Relaxed structures from a DFT study of Au on Si's site next to interstitial F in Si (Fd-3m)

They can include metastable forms and reference structures, such as a clean host or a free molecule. Learned potentials proposed many of the starting structures, and made any amorphous part.

A periodic cell (AuFSi255, charge +1, net moment 1 μB), relaxed in r2SCAN:
257
Lattice="-10.8885 10.8885 10.8885 10.8885 -10.8885 10.8885 10.8885 10.8885 -10.8885" pbc="T T T"
Si 10.814 8.344 -8.055
Si 8.169 8.166 -5.455
Si 10.899 5.456 -5.45
Si 5.443 10.888 -5.444
Si 5.44 16.332 -5.442
Si 4.083 4.081 -4.082
Si 14.969 4.08 -4.079
Si 6.808 6.803 -4.087
Si 12.252 6.808 -4.075
Si 4.085 9.524 -4.085
Si 9.523 9.525 -4.078
Si 6.805 12.248 -4.083
Si 4.082 14.968 -4.082
Si 16.333 2.718 -2.719
Si 2.725 5.444 -2.722
Si 8.169 5.444 -2.727
Si 13.611 5.442 -2.718
Si 5.447 8.166 -2.725
Si 10.885 8.167 -2.718
Si 2.723 10.883 -2.724
Si 8.162 10.888 -2.718
Si 5.444 13.61 -2.72
Si 4.076 1.36 -1.357
Si 9.528 1.362 -1.363
Si 14.97 1.36 -1.361
Si 1.361 4.086 -1.362
Si 6.806 4.083 -1.363
Si 12.248 4.081 -1.361
Si 4.086 6.805 -1.363
Si 9.525 6.803 -1.361
Si 14.97 6.802 -1.357
Si 1.365 9.524 -1.36
Si 6.804 9.526 -1.36
Si 12.247 9.525 -1.357
Si 4.084 12.246 -1.362
Si 4.076 17.652 -1.348
Si -0.003 0.018 0.008
Si 5.479 0.035 -0.01
Si 10.892 0.002 -0.003
Si 16.33 0 0.001
Si 2.722 2.728 0
Si 8.176 2.731 -0.005
Si 13.611 2.722 0
Si 0.004 5.443 0.006
Si 5.447 5.446 -0.003
Si 10.888 5.444 -0.002
Si 2.725 8.165 0.001
Si 8.166 8.166 0
Si 13.604 8.159 0.001
Si 5.444 10.886 0.001
Si 2.706 13.599 -0.009
F 0.745 17.078 0.635
Si 20.391 -1.335 1.34
Si 4.113 14.945 1.332
Si 14.97 -1.36 1.361
Si 4.143 -1.304 1.419
Si 1.363 1.374 1.367
Si 6.825 1.38 1.372
Si 12.251 1.361 1.36
Si 17.681 1.372 1.359
Si -1.364 4.086 1.363
Si 4.083 4.089 1.358
Si 9.532 4.087 1.363
Si 14.967 4.086 1.361
Si 1.359 6.807 1.361
Si 6.805 6.807 1.36
Si 12.246 6.801 1.362
Si -1.363 9.525 1.366
Si 4.084 9.526 1.361
Si 9.53 9.523 1.361
Si 1.358 12.237 1.357
Si 6.817 12.237 1.359
Au 2.167 18.503 2.196
Si 16.327 -2.724 2.722
Si 8.184 0.006 2.72
Si 13.61 -0.001 2.721
Si 19.035 0.012 2.722
Si -0.005 2.729 2.727
Si 5.45 2.738 2.72
Si 10.894 2.724 2.719
Si 16.325 2.729 2.724
Si -2.725 5.445 2.725
Si 2.715 5.445 2.716
Si 8.168 5.449 2.719
Si 13.61 5.446 2.723
Si -0.003 8.166 2.726
Si 5.444 8.166 2.721
Si 10.89 8.165 2.723
Si -2.724 10.888 2.724
Si 2.72 10.883 2.722
Si 8.173 10.881 2.724
Si -0.002 13.611 2.701
Si 5.458 13.591 2.722
Si 5.505 -2.708 2.756
Si 2.733 0.055 2.756
Si 2.904 16.266 2.816
Si 14.971 -4.087 4.085
Si 12.253 -1.375 4.071
Si 17.69 -1.364 4.08
Si 6.845 -1.342 4.108
Si -1.366 1.365 4.083
Si 4.102 1.396 4.107
Si 9.538 1.362 4.078
Si 14.972 1.36 4.082
Si -4.087 4.085 4.085
Si 1.358 4.088 4.083
Si 6.806 4.092 4.078
Si 12.253 4.082 4.081
Si -1.366 6.805 4.088
Si 4.069 6.808 4.07
Si 9.526 6.808 4.082
Si -4.086 9.526 4.088
Si 1.358 9.527 4.085
Si 6.804 9.528 4.082
Si 4.081 12.247 4.078
Si -1.359 12.254 4.081
Si -4.079 14.974 4.081
Si 1.354 14.997 4.053
Si -1.346 17.689 4.065
Si 4.168 -4.063 4.16
Si 1.375 -1.272 4.166
Si 10.893 -5.447 5.447
Si 13.612 -2.725 5.444
Si 10.888 -0.024 5.423
Si -2.727 2.726 5.447
Si 8.158 2.713 5.427
Si 13.61 2.718 5.442
Si -0.001 5.448 5.446
Si 5.42 5.444 5.422
Si 10.882 5.437 5.437
Si 2.72 8.167 5.444
Si 8.163 8.165 5.442
Si 13.607 8.162 5.443
Si -0.002 10.891 5.442
Si 5.444 10.888 5.444
Si 10.887 10.883 5.448
Si -2.72 13.613 5.442
Si 2.722 13.621 5.427
Si -5.443 16.33 5.443
Si 5.499 -5.462 5.504
Si 2.736 -2.705 5.484
Si 8.186 -2.728 5.456
Si 5.451 0.006 5.451
Si -0.019 0.06 5.508
Si 2.717 2.74 5.456
Si -2.728 8.168 5.45
Si -5.447 10.885 5.45
Si 9.53 -6.806 6.806
Si 6.839 -4.077 6.838
Si 12.252 -4.085 6.806
Si 9.539 -1.368 6.81
Si 4.099 -1.345 6.83
Si 12.253 1.323 6.77
Si 1.366 1.397 6.842
Si 6.807 1.362 6.809
Si -1.359 4.085 6.805
Si 4.076 4.093 6.809
Si 9.513 4.069 6.782
Si -4.088 6.799 6.812
Si 1.36 6.808 6.806
Si 6.766 6.808 6.769
Si 12.243 6.798 6.796
Si -1.363 9.528 6.806
Si 4.08 9.53 6.803
Si 9.525 9.525 6.808
Si -4.084 12.248 6.806
Si 6.804 12.248 6.805
Si 1.359 12.257 6.796
Si -1.357 14.975 6.797
Si 10.859 2.652 8.101
Si 8.095 5.415 8.101
Si 10.889 -8.165 8.168
Si 8.186 -5.449 8.187
Si 5.449 -2.727 8.179
Si 10.896 -2.727 8.172
Si 2.718 0.005 8.18
Si 8.158 -0.018 8.161
Si -0.004 2.744 8.189
Si 5.426 2.713 8.161
Si -2.718 5.445 8.166
Si 13.586 5.428 8.159
Si 2.718 5.451 8.171
Si 10.874 8.14 8.162
Si -5.454 8.163 8.175
Si 0.001 8.169 8.165
Si 5.439 8.168 8.165
Si -8.169 10.87 8.182
Si -2.723 10.888 8.166
Si 2.722 10.895 8.16
Si 8.166 10.887 8.169
Si -5.444 13.608 8.166
Si 0 13.613 8.161
Si 12.226 3.986 9.439
Si 9.429 6.781 9.439
Si 9.524 -9.521 9.525
Si 6.804 -6.805 9.529
Si 9.538 -4.082 9.54
Si 6.804 -1.368 9.536
Si 9.514 1.334 9.518
Si -1.359 1.359 9.529
Si 4.076 1.359 9.536
Si -4.071 4.077 9.523
Si 1.363 4.095 9.541
Si 6.778 4.07 9.517
Si -1.357 6.805 9.526
Si 4.08 6.809 9.528
Si -4.083 9.52 9.532
Si 1.362 9.532 9.523
Si 6.803 9.528 9.527
Si 12.213 9.504 9.552
Si 10.669 5.225 10.652
Si -8.041 8.271 10.847
Si 8.163 -8.164 10.891
Si 5.444 -5.445 10.891
Si 8.168 -2.726 10.895
Si 0 -0.002 10.892
Si 5.425 -0.02 10.89
Si 10.884 -0.009 10.886
Si -2.717 2.717 10.891
Si 2.719 2.723 10.895
Si 8.111 2.667 10.864
Si -5.418 5.438 10.892
Si 0 5.449 10.896
Si 5.435 5.44 10.886
Si 8.157 8.15 10.882
Si -2.714 8.166 10.888
Si 2.721 8.17 10.888
Si 9.453 4.01 12.229
Si 6.793 6.802 12.246
Si -1.354 9.527 12.246
Si 6.804 -4.085 12.253
Si 4.071 -1.374 12.253
Si 6.775 1.331 12.253
Si 1.36 1.359 12.253
Si -1.357 4.079 12.252
Si 4.08 4.081 12.255
Si -4.067 6.807 12.255
Si 1.363 6.804 12.251
Si 5.443 -2.723 13.613
Si 2.721 -0.002 13.613
Si 0.002 2.718 13.615
Si 5.443 2.72 13.614
Si -2.714 5.439 13.615
Si 2.722 5.441 13.616
Si 8.166 5.443 13.591
Si 0.002 8.16 13.605
Si 4.083 -4.084 14.973
Si 1.36 -1.362 14.973
Si -1.359 1.357 14.974
Si 4.082 1.358 14.976
Si -4.079 4.079 14.971
Si 1.362 4.076 14.978
Si -1.354 6.802 14.973
Si -2.718 2.718 16.335
Si 2.724 2.713 16.342
Si 4.075 -1.371 17.7
Si 1.356 1.35 17.705

A periodic cell (AuFSi255, charge +1, net moment 1 μB), relaxed in HSE06:
257
Lattice="-10.8781 10.8781 10.8781 10.8781 -10.8781 10.8781 10.8781 10.8781 -10.8781" pbc="T T T"
Si 8.167 10.863 -8.158
Si 10.805 8.259 -7.97
Si 9.489 6.77 -6.765
Si 5.436 5.44 -5.438
Si 10.872 5.444 -5.413
Si 8.138 8.159 -5.424
Si 5.439 10.878 -5.439
Si 4.078 4.081 -4.08
Si 9.513 4.075 -4.067
Si 14.95 4.083 -4.079
Si 6.786 6.797 -4.066
Si 12.239 6.804 -4.062
Si 4.08 9.517 -4.079
Si 9.513 9.518 -4.073
Si 6.798 12.238 -4.079
Si 4.081 14.956 -4.082
Si 5.44 2.724 -2.723
Si 10.879 2.719 -2.715
Si 16.317 2.719 -2.721
Si 2.72 5.439 -2.718
Si 8.155 5.442 -2.714
Si 13.598 5.439 -2.711
Si 5.431 8.161 -2.711
Si 10.873 8.164 -2.711
Si 8.154 10.88 -2.715
Si 5.439 13.6 -2.719
Si 4.076 1.366 -1.365
Si 9.521 1.359 -1.358
Si 14.958 1.361 -1.361
Si 6.797 4.081 -1.357
Si 12.238 4.078 -1.355
Si 4.075 6.799 -1.356
Si 9.515 6.801 -1.355
Si 14.958 6.795 -1.352
Si 1.363 9.516 -1.36
Si 6.795 9.52 -1.357
Si 4.078 12.239 -1.362
Si 1.356 20.373 -1.339
Si 0.012 -0.006 0.013
Si 10.883 0.002 -0.001
Si 5.5 0.066 -0.021
Si 2.72 2.724 -0.002
Si 8.181 2.743 -0.004
Si 13.601 2.719 0.001
Si 19.04 2.714 0.001
Si 0 5.438 0.001
Si 5.438 5.442 0.001
Si 10.883 5.446 0
Si 2.719 8.159 0.003
Si 8.155 8.162 0.003
Si 13.591 8.153 0.003
Si 5.434 10.881 0
Si 2.694 13.59 -0.016
F 0.754 16.942 0.754
Si 4.064 14.977 1.318
Si 9.525 -1.359 1.358
Si 14.957 -1.358 1.357
Si 4.173 -1.275 1.374
Si 1.363 1.368 1.363
Si 6.836 1.397 1.366
Si 12.241 1.36 1.359
Si 17.683 1.352 1.359
Si 4.077 4.083 1.358
Si 9.531 4.093 1.362
Si 14.961 4.076 1.361
Si 1.356 6.8 1.357
Si 6.797 6.802 1.36
Si 12.236 6.8 1.363
Si -1.36 9.516 1.363
Si 4.079 9.519 1.36
Si 9.512 9.524 1.361
Si 1.353 12.228 1.354
Si 6.79 12.248 1.356
Si -1.338 20.372 1.356
Au 2.188 18.535 2.189
Si 5.497 -2.685 2.73
Si 16.312 -2.72 2.719
Si 2.734 0.036 2.734
Si 8.177 0.012 2.715
Si 13.599 -0.001 2.718
Si -0.002 2.724 2.721
Si 5.443 2.732 2.716
Si 10.886 2.725 2.716
Si 16.323 2.715 2.72
Si -2.719 5.439 2.72
Si 2.713 5.44 2.713
Si 8.16 5.445 2.717
Si 13.601 5.44 2.719
Si 0.002 8.159 2.719
Si 5.438 8.161 2.72
Si 10.875 8.163 2.72
Si 2.716 10.877 2.717
Si 8.151 10.886 2.722
Si -0.017 13.59 2.695
Si 5.423 13.612 2.717
Si 2.835 16.274 2.839
Si 14.956 -4.079 4.081
Si 4.141 -4.017 4.142
Si 12.242 -1.372 4.066
Si 17.674 -1.364 4.078
Si 6.836 -1.336 4.099
Si -1.365 1.366 4.077
Si 4.095 1.382 4.096
Si 9.529 1.364 4.074
Si 14.96 1.358 4.077
Si -4.08 4.08 4.078
Si 1.357 4.083 4.078
Si 6.797 4.088 4.073
Si 12.243 4.081 4.077
Si -1.356 6.799 4.076
Si 4.068 6.803 4.068
Si 9.516 6.804 4.078
Si -4.08 9.517 4.081
Si 1.359 9.519 4.08
Si 6.796 9.523 4.08
Si -1.363 12.239 4.079
Si 4.071 12.244 4.072
Si -4.083 14.956 4.082
Si 1.316 14.975 4.067
Si 1.374 -1.276 4.173
Si 10.881 -5.443 5.443
Si 8.175 -2.722 5.445
Si 13.598 -2.721 5.44
Si 5.446 0.006 5.447
Si 10.878 -0.022 5.416
Si -2.724 2.724 5.44
Si 2.715 2.732 5.444
Si 8.15 2.714 5.421
Si 13.599 2.717 5.434
Si -5.439 5.44 5.437
Si 0 5.442 5.439
Si 5.421 5.441 5.421
Si 10.874 5.437 5.431
Si -2.712 8.161 5.432
Si 2.719 8.161 5.439
Si 8.158 8.162 5.44
Si -5.439 10.878 5.439
Si 0 10.881 5.435
Si 5.436 10.884 5.437
Si 10.876 10.877 5.442
Si -2.72 13.599 5.44
Si 2.716 13.611 5.425
Si 8.157 13.597 5.44
Si 5.474 -5.451 5.475
Si 2.729 -2.685 5.498
Si -0.022 0.066 5.5
Si 9.519 -6.801 6.801
Si 6.818 -4.068 6.818
Si 12.24 -4.081 6.8
Si 9.528 -1.365 6.8
Si 4.098 -1.336 6.837
Si 12.242 1.324 6.761
Si 1.366 1.396 6.836
Si 6.801 1.364 6.801
Si -1.358 4.081 6.798
Si 4.073 4.088 6.797
Si 9.506 4.07 6.773
Si -4.067 6.797 6.786
Si 1.359 6.802 6.798
Si 6.77 6.803 6.771
Si 12.235 6.795 6.788
Si -1.357 9.52 6.796
Si 4.079 9.523 6.797
Si 9.522 9.516 6.805
Si -4.08 12.238 6.799
Si 1.355 12.247 6.792
Si 6.798 12.238 6.799
Si 10.848 2.653 8.088
Si 8.106 5.415 8.106
Si 13.582 5.43 8.147
Si -5.425 8.159 8.138
Si 8.168 -5.444 8.169
Si 5.444 -2.722 8.176
Si 10.883 -2.722 8.162
Si 2.714 0.012 8.178
Si 8.15 -0.017 8.151
Si 13.597 -0.002 8.156
Si -0.004 2.742 8.181
Si 5.421 2.714 8.151
Si -2.716 5.442 8.155
Si 2.717 5.445 8.16
Si 10.878 8.139 8.16
Si 0.002 8.162 8.156
Si 5.439 8.162 8.158
Si -8.158 10.864 8.166
Si -2.715 10.88 8.155
Si 2.721 10.886 8.152
Si 8.161 10.875 8.162
Si 12.214 3.99 9.42
Si 9.447 6.779 9.448
Si 6.8 -6.802 9.52
Si 12.236 -6.799 9.517
Si 9.523 -4.078 9.523
Si 1.357 -1.359 9.526
Si 6.8 -1.365 9.529
Si 9.505 1.336 9.505
Si -1.359 1.359 9.522
Si 4.073 1.364 9.53
Si -4.069 4.075 9.514
Si 1.361 4.093 9.531
Si 6.772 4.07 9.506
Si -6.766 6.771 9.49
Si -1.356 6.801 9.516
Si 4.077 6.804 9.517
Si -4.074 9.518 9.514
Si 1.361 9.524 9.513
Si 6.804 9.516 9.522
Si 9.523 12.229 9.524
Si 10.664 5.204 10.665
Si 8.088 2.654 10.849
Si -7.971 8.262 10.804
Si 5.442 -5.443 10.882
Si 8.161 -2.722 10.884
Si -0.002 0.002 10.883
Si 5.415 -0.022 10.879
Si 10.872 -0.007 10.872
Si -2.716 2.72 10.88
Si 2.716 2.725 10.886
Si -5.415 5.445 10.873
Si -0.001 5.446 10.884
Si 5.43 5.437 10.875
Si 8.159 8.139 10.878
Si -2.711 8.164 10.874
Si 2.72 8.163 10.876
Si 5.442 10.876 10.876
Si 9.516 -6.799 12.236
Si 6.799 -4.081 12.24
Si 4.066 -1.372 12.243
Si 6.76 1.324 12.242
Si 1.358 1.36 12.242
Si 9.42 3.99 12.215
Si -1.356 4.078 12.239
Si 4.076 4.081 12.243
Si -4.063 6.804 12.24
Si 1.362 6.8 12.237
Si 6.787 6.795 12.236
Si 5.439 -2.721 13.598
Si 2.717 0 13.6
Si 8.155 -0.002 13.597
Si 0 2.719 13.602
Si 5.434 2.717 13.6
Si -2.712 5.439 13.598
Si 2.719 5.44 13.602
Si 8.147 5.43 13.583
Si 0.002 8.153 13.592
Si 4.08 -4.079 14.957
Si 1.356 -1.358 14.958
Si -1.362 1.361 14.959
Si 4.076 1.358 14.961
Si -4.079 4.083 14.95
Si 1.361 4.076 14.962
Si -1.353 6.795 14.959
Si 2.718 -2.719 16.313
Si 2.72 2.715 16.323
Si 4.077 -1.363 17.675
Si 1.358 1.353 17.683
Si 0 2.714 19.04

A periodic cell (AuFSi255, net moment 2 μB), relaxed in r2SCAN:
257
Lattice="-10.8885 10.8885 10.8885 10.8885 -10.8885 10.8885 10.8885 10.8885 -10.8885" pbc="T T T"
Si 10.82 8.299 -8.039
Si 6.807 9.526 -6.808
Si 5.446 5.444 -5.445
Si 10.895 5.452 -5.443
Si 8.162 8.16 -5.447
Si 5.446 10.888 -5.445
Si 4.085 4.084 -4.084
Si 9.531 4.087 -4.085
Si 14.971 4.084 -4.085
Si 6.802 6.806 -4.079
Si 12.255 6.812 -4.08
Si 4.086 9.526 -4.083
Si 9.528 9.527 -4.086
Si 6.805 12.251 -4.082
Si 4.081 14.972 -4.081
Si 5.445 2.724 -2.723
Si 10.889 2.723 -2.724
Si 16.332 2.722 -2.722
Si 2.724 5.444 -2.722
Si 8.168 5.447 -2.724
Si 13.611 5.443 -2.722
Si 5.443 8.166 -2.719
Si 10.887 8.169 -2.722
Si 2.725 10.886 -2.722
Si 8.165 10.887 -2.723
Si 5.443 13.613 -2.718
Si 4.086 1.362 -1.36
Si 9.529 1.363 -1.362
Si 14.974 1.36 -1.36
Si 1.363 4.084 -1.36
Si 6.808 4.086 -1.362
Si 12.25 4.083 -1.362
Si 4.083 6.806 -1.36
Si 9.527 6.808 -1.361
Si 14.97 6.802 -1.359
Si 1.366 9.525 -1.361
Si 6.804 9.53 -1.36
Si 12.246 9.528 -1.359
Si 4.081 12.254 -1.357
Si 4.083 17.682 -1.364
Si 0.006 0.006 0.006
Si 10.89 0.002 -0.001
Si 16.335 0 0.001
Si 5.494 0.05 0
Si 2.724 2.724 -0.001
Si 8.187 2.744 -0.002
Si 13.612 2.723 -0.001
Si 0.009 5.442 0.009
Si 5.446 5.446 -0.001
Si 10.893 5.45 -0.002
Si 2.724 8.166 0.003
Si 8.166 8.169 0
Si 13.601 8.158 -0.001
Si 5.444 10.891 0.001
Si 2.703 13.612 -0.004
F 0.736 16.831 0.797
Si 9.53 -1.36 1.358
Si 14.973 -1.36 1.36
Si 20.412 -1.352 1.355
Si 4.15 -1.294 1.377
Si 1.367 1.367 1.367
Si 6.839 1.396 1.366
Si 12.252 1.362 1.36
Si 17.689 1.369 1.363
Si -1.361 4.083 1.363
Si 4.083 4.087 1.359
Si 9.54 4.097 1.362
Si 14.969 4.086 1.362
Si 1.364 6.806 1.365
Si 6.805 6.809 1.36
Si 12.247 6.805 1.363
Si -1.361 9.525 1.366
Si 4.084 9.53 1.361
Si 9.527 9.528 1.362
Si 1.355 12.243 1.356
Si 6.808 12.248 1.363
Si 4.078 14.98 1.354
Au 2.095 18.456 2.088
Si 5.478 -2.701 2.741
Si 16.331 -2.722 2.722
Si 2.74 0.032 2.74
Si 8.18 0.01 2.72
Si 13.612 0 2.72
Si 19.048 0.006 2.72
Si -0.001 2.724 2.725
Si 5.451 2.735 2.72
Si 10.895 2.726 2.72
Si 16.329 2.727 2.723
Si -2.722 5.444 2.724
Si 2.721 5.445 2.721
Si 13.611 5.447 2.723
Si 8.169 5.451 2.72
Si 0.002 8.167 2.725
Si 5.444 8.169 2.722
Si 10.889 8.169 2.723
Si -2.723 10.885 2.726
Si 2.721 10.889 2.721
Si 8.168 10.888 2.724
Si -0.008 13.612 2.702
Si 5.44 13.611 2.716
Si 2.858 16.291 2.856
Si 14.973 -4.084 4.084
Si 12.253 -1.377 4.068
Si 6.832 -1.346 4.096
Si -1.361 1.362 4.086
Si 4.095 1.387 4.096
Si 9.537 1.363 4.078
Si 14.974 1.36 4.081
Si -4.085 4.084 4.086
Si 1.358 4.086 4.084
Si 6.805 4.092 4.077
Si 12.253 4.083 4.082
Si -1.36 6.806 4.083
Si 4.076 6.809 4.076
Si 9.527 6.81 4.083
Si -4.084 9.525 4.087
Si 1.361 9.53 4.084
Si 6.805 9.53 4.084
Si -1.358 12.254 4.081
Si 4.079 12.254 4.08
Si -4.082 14.972 4.081
Si 1.353 14.98 4.076
Si -1.363 17.682 4.08
Si 4.162 -4.061 4.162
Si 1.378 -1.292 4.152
Si 10.89 -5.445 5.445
Si 13.612 -2.724 5.444
Si 5.448 0.005 5.447
Si 10.889 -0.026 5.419
Si -2.723 2.724 5.446
Si 8.158 2.716 5.429
Si 13.612 2.719 5.442
Si -5.445 5.444 5.447
Si -0.001 5.447 5.446
Si 5.43 5.446 5.431
Si 10.885 5.441 5.439
Si -2.719 8.167 5.443
Si 2.721 8.169 5.445
Si 8.166 8.169 5.445
Si -5.445 10.888 5.447
Si 0.001 10.891 5.444
Si 5.443 10.893 5.443
Si -2.719 13.614 5.443
Si 2.715 13.611 5.439
Si 5.5 -5.446 5.5
Si 2.741 -2.701 5.479
Si 8.179 -2.725 5.451
Si 0 0.051 5.495
Si 2.719 2.735 5.451
Si 9.529 -6.805 6.807
Si 6.843 -4.078 6.843
Si 12.252 -4.085 6.806
Si 9.536 -1.37 6.804
Si 4.096 -1.346 6.832
Si 12.255 1.317 6.764
Si 1.365 1.396 6.84
Si 6.805 1.361 6.805
Si -1.362 4.086 6.808
Si 4.076 4.092 6.805
Si 9.516 4.072 6.783
Si -4.079 6.806 6.802
Si 1.359 6.809 6.806
Si 6.782 6.808 6.783
Si 12.246 6.802 6.798
Si -6.808 9.526 6.807
Si -1.36 9.53 6.804
Si 4.083 9.53 6.805
Si 9.529 9.526 6.81
Si 1.363 12.249 6.808
Si -4.082 12.251 6.805
Si 6.806 12.25 6.807
Si 10.861 2.645 8.091
Si 8.123 5.424 8.124
Si 10.89 -8.166 8.167
Si 8.19 -5.446 8.191
Si 5.451 -2.725 8.179
Si 10.895 -2.725 8.17
Si 2.72 0.009 8.18
Si 8.157 -0.021 8.156
Si -0.003 2.743 8.188
Si 5.427 2.716 8.157
Si -2.723 5.447 8.168
Si 13.593 5.438 8.163
Si 2.719 5.451 8.17
Si -5.445 8.161 8.161
Si -0.001 8.169 8.166
Si 5.444 8.169 8.167
Si 10.89 8.155 8.166
Si -2.722 10.888 8.165
Si 2.723 10.889 8.168
Si 8.169 10.889 8.17
Si 12.226 3.98 9.421
Si 9.53 -9.526 9.531
Si 6.806 -6.805 9.529
Si 9.543 -4.083 9.544
Si 6.804 -1.37 9.536
Si 9.513 1.33 9.513
Si -1.363 1.362 9.529
Si 4.077 1.362 9.537
Si -4.084 4.087 9.531
Si 1.361 4.097 9.54
Si 6.78 4.071 9.516
Si -1.361 6.808 9.528
Si 4.081 6.81 9.527
Si 9.468 6.793 9.469
Si -4.085 9.528 9.528
Si 1.361 9.528 9.527
Si 6.81 9.526 9.53
Si 10.651 5.168 10.659
Si -8.039 8.297 10.816
Si 8.166 -8.166 10.89
Si 5.444 -5.445 10.89
Si 8.17 -2.725 10.896
Si -0.002 0.001 10.89
Si 5.416 -0.029 10.889
Si 10.885 -0.008 10.885
Si 8.082 2.638 10.858
Si -2.723 2.722 10.89
Si 2.719 2.726 10.895
Si 5.437 5.441 10.885
Si -5.441 5.451 10.895
Si -0.003 5.45 10.894
Si -2.721 8.169 10.887
Si 2.722 8.169 10.889
Si 8.165 8.155 10.891
Si 9.41 3.97 12.222
Si 1.362 6.806 12.248
Si 6.796 6.802 12.246
Si 6.805 -4.085 12.253
Si 4.065 -1.378 12.254
Si 6.759 1.313 12.256
Si 1.359 1.361 12.252
Si -1.362 4.083 12.251
Si 4.081 4.083 12.254
Si -4.079 6.812 12.255
Si 5.443 -2.724 13.613
Si 2.719 -0.001 13.612
Si -0.001 2.722 13.613
Si 5.44 2.719 13.613
Si -2.722 5.443 13.612
Si 2.722 5.447 13.612
Si 8.162 5.436 13.592
Si -0.001 8.16 13.603
Si 4.084 -4.084 14.974
Si 1.359 -1.36 14.974
Si -1.36 1.36 14.975
Si 4.08 1.36 14.975
Si -4.084 4.084 14.972
Si 1.361 4.085 14.97
Si -1.359 6.802 14.971
Si 2.721 -2.722 16.331
Si 0.001 0 16.336
Si -2.722 2.722 16.333
Si 2.722 2.727 16.33
Si 1.362 1.369 17.689
Si 2.72 0.006 19.048
Si 1.354 -1.352 20.412
